Calculated properties

Q: What does GGA-PBEsol give for a Pb3S2Se(100) slab (space group Immm) (film 4.2 angstroms in thickness)?
A: The surface formation energy is 0.27 J/m^2.

Q: What does PET-OMat-S (machine-learned potential) give for a TiNbMnRu(110) slab (space group P4mm) (film 10.7 angstroms in thickness)?
A: The surface formation energy is 2.46 J/m^2.

Q: What does GGA-PBEsol give for a Ga3NP2(010) slab (space group Imm2) (film 21.9 angstroms in thickness)?
A: The surface formation energy is 0.89 J/m^2.

Q: What does HSE give for a Ta2Nb4CN5(100) slab (space group C2/m) (film 11.3 angstroms in thickness) (remark: doubtful: it includes the strain energy of another functional's geometry)?
A: The surface formation energy is 2.65 J/m^2.

Q: What does GGA-PBEsol give for the (010) surface of MgLa2PtO6 (space group P21/c) (11.3 Å film)?
A: The surface formation energy is 1.53 J/m^2.

Q: What does r²SCAN give for a Zr2PdAl2(100) slab (space group P4/mbm) (film 16.2 angstroms in thickness)?
A: The surface formation energy is 1.94 J/m^2.

Task: estimate the r²SCAN result for an In2PAs(010) slab (space group Pmc2_1) (film 14.6 angstroms in thickness).
Answer: surface formation energy 0.52 J/m^2

Task: estimate the r²SCAN result for a Ca3Mg4(0001) slab (space group P6_3/m) (film 10.9 angstroms in thickness).
Answer: surface formation energy 0.57 J/m^2

Task: estimate the GGA-PBEsol result for an AuCuSn3(110) slab (space group P-1) (film 7.6 angstroms in thickness).
Answer: surface formation energy 0.62 J/m^2

Q: What does HSE give for a Ti5In(10-10) slab (space group P-62m) (film 17.5 angstroms in thickness) (remark: doubtful: it includes the strain energy of another functional's geometry)?
A: The surface formation energy is 2.29 J/m^2.

Task: estimate the vdW-DF3-opt1 result for a cubic Zr2C(001) slab (film 9.3 angstroms in thickness) (remark: doubtful: it includes the strain energy of another functional's geometry).
Answer: surface formation energy 2.00 J/m^2

Task: estimate the r2SCAN+D4 result for an Al3P2Sb(010) slab (space group Imm2) (film 12.1 angstroms in thickness) (remark: doubtful: it includes the strain energy of another functional's geometry).
Answer: surface formation energy 1.12 J/m^2

Task: estimate the r²SCAN result for a Ba2CoB2O6(100) slab (space group C2/m) (film 12.5 angstroms in thickness) (remark: not the ground state).
Answer: surface formation energy 0.75 J/m^2

Q: What does WC give for an Ir2Rh(101) slab (space group I4/mmm) (film 10.5 angstroms in thickness) (remark: doubtful: it includes the strain energy of another functional's geometry)?
A: The surface formation energy is 2.98 J/m^2.

Q: What does r²SCAN give for a Zr2Ag3(100) slab (space group P4/nmm) (film 7.0 angstroms in thickness)?
A: The surface formation energy is 1.72 J/m^2.

Task: estimate the r2SCAN+rVV10 result for a CoNi3Cu2(11-20) slab (space group P3m1) (film 7.4 angstroms in thickness) (remark: doubtful: it includes the strain energy of another functional's geometry).
Answer: surface formation energy 2.61 J/m^2

Task: estimate the GGA-PBEsol result for the (100) surface of HfZrAg (space group I4mm) (4.8 Å film).
Answer: surface formation energy 1.95 J/m^2

Q: What does GGA-PBEsol give for a PbCd3S4(010) slab (space group Cm) (film 10.5 angstroms in thickness)?
A: The surface formation energy is 0.35 J/m^2.

Q: What does r2SCAN+SOC give for the (110) surface of TiRuRhZn (space group F-43m) (8.5 Å film)?
A: The surface formation energy is 2.17 J/m^2.

Task: estimate the r2SCAN+D4 result for a K3OBr(100) slab (space group P4/mbm) (film 10.9 angstroms in thickness).
Answer: surface formation energy 0.33 J/m^2

Task: estimate the HSE12s result for a Nb2NiGe2(100) slab (space group C2/m) (film 4.3 angstroms in thickness) (remark: doubtful: it includes the strain energy of another functional's geometry).
Answer: surface formation energy 2.00 J/m^2

Task: estimate the GGA-PBEsol result for a PbZrO3(010) slab (space group P2_1/c) (film 11.1 angstroms in thickness).
Answer: surface formation energy 0.83 J/m^2

Q: What does GGA-PBEsol give for a Pt2Cu(100) slab (space group Pnma) (film 7.6 angstroms in thickness)?
A: The surface formation energy is 2.20 J/m^2.

Task: estimate the GGA-PBEsol result for the (11-20) surface of Ca2AsI (space group R-3m) (10.8 Å film).
Answer: surface formation energy 0.74 J/m^2

Q: What does vdW-DF-C09 give for a WPtNi(110) slab (space group I4mm) (film 7.7 angstroms in thickness) (remark: doubtful: it includes the strain energy of another functional's geometry)?
A: The surface formation energy is 3.31 J/m^2.

Task: estimate the r²SCAN result for a TaAu5(010) slab (space group Amm2) (film 4.2 angstroms in thickness).
Answer: surface formation energy 1.26 J/m^2

Q: What does GGA-PBEsol give for a MoPt6Ni5(001) slab (space group Immm) (film 17.1 angstroms in thickness)?
A: The surface formation energy is 2.36 J/m^2.

Task: estimate the SG4 result for a Ba2AgCu(11-20) slab (space group R3m) (film 6.9 angstroms in thickness) (remark: doubtful: it includes the strain energy of another functional's geometry).
Answer: surface formation energy 0.55 J/m^2

Task: estimate the GGA-PBEsol result for a Pd8InSn2(001) slab (space group Immm) (film 12.1 angstroms in thickness).
Answer: surface formation energy 1.57 J/m^2

Task: estimate the HISS result for an AuCuF6(010) slab (space group P2_1/c) (film 13.8 angstroms in thickness) (remark: doubtful: it includes the strain energy of another functional's geometry).
Answer: surface formation energy 0.00 J/m^2

Q: What does WC give for a Fe3Pt2(001) slab (space group I4/mmm) (film 9.2 angstroms in thickness) (remark: doubtful: it includes the strain energy of another functional's geometry)?
A: The surface formation energy is 2.99 J/m^2.

Task: estimate the MACE-MPA-0 (machine-learned potential) result for a MoIr2(001) slab (space group I4_1/amd) (film 5.8 angstroms in thickness).
Answer: surface formation energy 3.17 J/m^2